Computed values

When dissociation of adsorbed cyclo[C(CH(CH<sub>3</sub>)<sub>2</sub>)CH<sub>2</sub>CH<sub>2</sub>C(CH<sub>3</sub>)CHCH] into cyclo[C(CH(CH<sub>3</sub>)<sub>2</sub>)CHCH<sub>2</sub>C(CH<sub>3</sub>)CHCH]* and H* on Ru(0001) is calculated with optB88-vdW//rev-vdW-DF2 (remark: not checked against measurements), the surface reaction energy ΔE, each adsorbate in its own cell is -0.78 eV. We ran r²SCAN on interstitial H in amorphous InGaZnO4 of low density (4.75 g/cm³) (charge +1, as a hydroxyl whose O is bonded to Ga at 1.81 Å, Zn at 1.98 Å, with the next O 2.38 Å from H) (remark: a learned potential made the glass; this method's wavenumbers just missed their lab check) and found that its harmonic O–H stretch wavenumber is 3731 cm^-1, its bond length d(O-H) is 0.966 Å and its net Bader charge of H is 0.62 e.